Crystal  Space group  Theory  Result
CuHg2InTe4  I-42m  r2SCAN  Voigt–Reuss–Hill shear modulus 17.17 GPa; E$_{VRH}$ 45.61 GPa; elastic stiffness c11 57.72 GPa; elastic stiffness c12 37.41 GPa; elastic stiffness c13 37.30 GPa; elastic stiffness c33 58.56 GPa
SnSiC  Imm2  PET-OMat-S (machine-learned potential)  Voigt–Reuss–Hill shear modulus 47.84 GPa; E$_{VRH}$ 123.8 GPa; ν$_{VRH}$ 0.294; H$_V$ (empirical estimate) 7.224 GPa; longitudinal acoustic velocity (polycrystalline average) 5.707 km/s; isotropic aggregate V$_S$ 3.085 km/s
InGa2SbAs2  Imm2  PET-OMAD-S (machine-learned potential)  Voigt–Reuss–Hill shear modulus 26.10 GPa; E$_{VRH}$ 67.37 GPa; ν$_{VRH}$ 0.291; H$_V$ (empirical estimate) 3.941 GPa; longitudinal acoustic velocity (polycrystalline average) 4.004 km/s; isotropic aggregate V$_S$ 2.175 km/s
Pt2AgCu5  P4/mmm  PET-OMat-S (machine-learned potential)  Voigt–Reuss–Hill shear modulus 49.61 GPa; E$_{VRH}$ 134.7 GPa; elastic stiffness c11 204.3 GPa; elastic stiffness c12 125.9 GPa; elastic stiffness c13 144.2 GPa; elastic stiffness c33 178.7 GPa
LaAl$_2$In$_3$Te$_6$  Cm  PBEsol  Voigt–Reuss–Hill shear modulus 15.39 GPa; E$_{VRH}$ 40.53 GPa; highest Γ-point phonon frequency of the simulation cell 239.4 cm-1; ΔE$_{mix}$ vs. R3m LaInTe$_2$ and R3m AlInTe$_2$ 39.71 meV per atom; ν$_{VRH}$ 0.317; longitudinal acoustic velocity (polycrystalline average) 3.078 km/s
YScN2  Cmmm  PET-OMAD-S (machine-learned potential)  Voigt–Reuss–Hill shear modulus 131.6 GPa; E$_{VRH}$ 314.7 GPa; ν$_{VRH}$ 0.196; longitudinal acoustic velocity (polycrystalline average) 8.134 km/s; isotropic aggregate V$_S$ 5.002 km/s; elastic-constant Debye temperature T$_D$ 702.9 K
LiSrP  P4/nmm  PET-MAD-S 1.6 (machine-learned potential)  Voigt–Reuss–Hill shear modulus 29.03 GPa; E$_{VRH}$ 71.86 GPa; elastic stiffness c11 95.72 GPa; elastic stiffness c12 20.61 GPa; elastic stiffness c13 31.97 GPa; elastic stiffness c33 57.32 GPa
Zn$_5$S$_2$Se$_2$Te  Imm2  Stillinger-Weber (force field)  Voigt–Reuss–Hill shear modulus 34.88 GPa; E$_{VRH}$ 92.32 GPa; ν$_{VRH}$ 0.324; longitudinal acoustic velocity (polycrystalline average) 5.228 km/s; isotropic aggregate V$_S$ 2.670 km/s; elastic-constant Debye temperature T$_D$ 313.3 K
BaSrGe  F$\bar{4}$3m  PET-MAD-S 1.6+D3(BJ) (machine-learned potential)  Voigt–Reuss–Hill shear modulus 15.22 GPa; E$_{VRH}$ 38.81 GPa; elastic stiffness c11 61.67 GPa; elastic stiffness c12 12.28 GPa; elastic stiffness c44 10.89 GPa; ν$_{VRH}$ 0.275
BaAu$_2$Zn$_2$  I4/mmm  PET-OMAD-S (machine-learned potential)  Voigt–Reuss–Hill shear modulus 13.05 GPa; E$_{VRH}$ 36.72 GPa; elastic stiffness c11 91.84 GPa; elastic stiffness c12 38.24 GPa; elastic stiffness c13 63.78 GPa; elastic stiffness c33 78.51 GPa
Sr$_2$Bi$_2$O$_7$  Imma  PBEsol  Voigt–Reuss–Hill shear modulus 60.80 GPa; E$_{VRH}$ 154.6 GPa; ν$_{VRH}$ 0.271; longitudinal acoustic velocity (polycrystalline average) 5.236 km/s; isotropic aggregate V$_S$ 2.934 km/s
half-Heusler HfIrBi  F$\bar{4}$3m  PET-OMAD-S (machine-learned potential)  Voigt–Reuss–Hill shear modulus 41.58 GPa; E$_{VRH}$ 112.5 GPa; elastic stiffness c11 182.3 GPa; elastic stiffness c12 99.98 GPa; elastic stiffness c44 41.86 GPa; ν$_{VRH}$ 0.353
WVGe$_2$Si$_2$  Amm2  PET-OMat-S (machine-learned potential)  Voigt–Reuss–Hill shear modulus 124.8 GPa; E$_{VRH}$ 299.6 GPa; ν$_{VRH}$ 0.200; longitudinal acoustic velocity (polycrystalline average) 6.269 km/s; isotropic aggregate V$_S$ 3.838 km/s; elastic-constant Debye temperature T$_D$ 520.4 K
GaAl$_2$BAs$_4$  R3m  PBEsol  Voigt–Reuss–Hill shear modulus 45.50 GPa; E$_{VRH}$ 114.5 GPa; elastic stiffness c11 137.9 GPa; elastic stiffness c12 45.67 GPa; elastic stiffness c13 41.70 GPa
Ir$_3$InAl$_2$  P4/mmm  PET-OMat-S (machine-learned potential)  Voigt–Reuss–Hill shear modulus 84.91 GPa; E$_{VRH}$ 223.1 GPa; elastic stiffness c11 360.0 GPa; elastic stiffness c12 99.12 GPa; elastic stiffness c13 148.2 GPa; elastic stiffness c33 284.9 GPa
BaCN$_2$  C2/m  PBEsol  Voigt–Reuss–Hill shear modulus 9.23 GPa; E$_{VRH}$ 26.17 GPa; highest Γ-point phonon frequency of the simulation cell 2008 cm-1; ν$_{VRH}$ 0.417; longitudinal acoustic velocity (polycrystalline average) 4.186 km/s; isotropic aggregate V$_S$ 1.579 km/s
Ga$_6$P$_3$SbAs$_2$  Cm  PET-MAD-S 1.6 (machine-learned potential)  Voigt–Reuss–Hill shear modulus 43.18 GPa; E$_{VRH}$ 106.8 GPa; highest Γ-point phonon frequency of the simulation cell 362.6 cm-1; ΔE$_{mix}$ vs. Cm Ga$_2$PAs and Cm Ga$_2$PSb 9.594 meV per atom; ν$_{VRH}$ 0.236; H$_V$ (empirical estimate) 6.520 GPa
Cd$_4$Hg$_2$S$_3$Te$_2$Se  Cm  PET-OMAD-S (machine-learned potential)  Voigt–Reuss–Hill shear modulus 14.33 GPa; E$_{VRH}$ 39.20 GPa; highest Γ-point phonon frequency of the simulation cell 279.2 cm-1; ΔE$_{mix}$ vs. Cm Cd$_4$Hg$_2$S$_3$Te$_3$ and Cm Cd$_4$Hg$_2$S$_3$Se$_3$ 8.351 meV per atom; ν$_{VRH}$ 0.367; longitudinal acoustic velocity (polycrystalline average) 3.311 km/s
LuNbO$_4$  F$\bar{4}$3m  SevenNet-0 (machine-learned potential)  Voigt–Reuss–Hill shear modulus 9.25 GPa; E$_{VRH}$ 26.49 GPa; elastic stiffness c11 72.70 GPa; elastic stiffness c12 60.49 GPa; elastic stiffness c44 12.23 GPa; ν$_{VRH}$ 0.432
ordered Sr$_{0.5}$Ca$_{0.5}$O$_2$  C2  LDA  Voigt–Reuss–Hill shear modulus 42.45 GPa; E$_{VRH}$ 111.3 GPa; ν$_{VRH}$ 0.311; longitudinal acoustic velocity (polycrystalline average) 6.197 km/s; isotropic aggregate V$_S$ 3.243 km/s
AlVO$_4$  Cmcm  PET-MAD-S 1.6 (machine-learned potential)  Voigt–Reuss–Hill shear modulus 74.59 GPa; E$_{VRH}$ 185.6 GPa; ν$_{VRH}$ 0.244; longitudinal acoustic velocity (polycrystalline average) 7.779 km/s; isotropic aggregate V$_S$ 4.527 km/s; elastic-constant Debye temperature T$_D$ 676.6 K
NaLaTe$_2$  R$\bar{3}$m  PET-OMat-S (machine-learned potential)  Voigt–Reuss–Hill shear modulus 14.55 GPa; E$_{VRH}$ 36.83 GPa; elastic stiffness c11 54.86 GPa; elastic stiffness c12 17.29 GPa; elastic stiffness c13 16.30 GPa; elastic stiffness c33 33.18 GPa
AgHg$_2$InTe$_3$Se  Cm  PET-MAD-S 1.6 (machine-learned potential)  Voigt–Reuss–Hill shear modulus 11.32 GPa; E$_{VRH}$ 31.00 GPa; highest Γ-point phonon frequency of the simulation cell 183.9 cm-1; ΔE$_{mix}$ vs. I$\bar{4}$2m AgHg$_2$InSe$_4$ and I$\bar{4}$2m AgHg$_2$InTe$_4$ 4.494 meV per atom; ν$_{VRH}$ 0.370; longitudinal acoustic velocity (polycrystalline average) 2.840 km/s
MgCd$_3$Se$_2$Te$_2$  Amm2  PET-MAD-S 1.6 (machine-learned potential)  Voigt–Reuss–Hill shear modulus 13.95 GPa; E$_{VRH}$ 37.64 GPa; ν$_{VRH}$ 0.349; longitudinal acoustic velocity (polycrystalline average) 3.429 km/s; isotropic aggregate V$_S$ 1.651 km/s; elastic-constant Debye temperature T$_D$ 175.1 K